| Compound | Symmetry | Theory | Theoretical band gap [eV] |
|---|---|---|---|
| Hf$_{4}$ZrN$_{4}$ | #87 | HSE06 hybrid DFT | 0.00 |